First-principles data

the gas-phase insertion SiHCl3 + SiH2 → SiH3SiCl3
functional: r2SCAN-D4//ωB97X-D3(BJ)
reaction enthalpy ΔH$_r$ (298 K): -252.7 kJ/mol

gas-phase reaction Si(CH3)3(OCH(CH2N(CH3)2)(CH3)) → Si(CH3)3(OCHCH3) + CH3N(CH2)CH3
functional: RPBE//PBE0-D3(BJ)
remark: not checked against measurements
heat of reaction, ΔH, at 298 K: 236.3 kJ/mol

gas-phase reaction MoH2Cp2 + cyclo[OSiH2OSiH2OSiH2OSiH2] → MoH(OSiH2OSiH2OSiH2OSiH3)Cp2, second reactant: a molecular model of a siloxane ring of four Si; surface modeled: silica
functional: PBE0-D3(BJ)//ωB97X-D3(BJ)
remark: not checked against measurements
reaction enthalpy ΔH$_r$ (298 K): 90.5 kJ/mol

gas-phase reaction Al(EtCp)I2 → AlHI2 + cyclo[C(CHCH3)CHCHCHCH]
functional: RPBE//PBE0-D3(BJ)
remark: not checked against measurements
heat of reaction, ΔH, at 298 K: 122.5 kJ/mol

gas-phase reaction Ir(EtCp)(cod) + NH3 → Ir(NH2)(cod) + EtCpH, cod: 1,5-cyclooctadiene
functional: ωB97M(2)//PBE0-D3(BJ)
remark: not checked against measurements; a species has a lower, rearranged form
ΔrH(298 K): 257.5 kJ/mol

gas-phase reaction Al(vinyl)Cl2 → AlHCl2 + C2H2
functional: CCSD(T)//PBE0-D3(BJ)
remark: not checked against measurements
ΔrH(298 K): 181.6 kJ/mol

ligand redistribution SiF$_4$(g) + Zn(C$_2$H$_5$)$_2$(g) → SiF$_3$CH$_2$CH$_3$(g) + Zn(C$_2$H$_5$)F(g)
functional: PBE0-D3(BJ)//ωB97X-D3(BJ)
remark: not checked against measurements
reaction enthalpy ΔH$_r$ (298 K): 7.1 kJ/mol

gas-phase reaction Al(CH2CHCH2)(CH3)2 → Al(CH3) + CH3CH2CHCH2
functional: ωB97M-V//PBE0-D3(BJ)
remark: not checked against measurements
heat of reaction, ΔH, at 298 K: 159.7 kJ/mol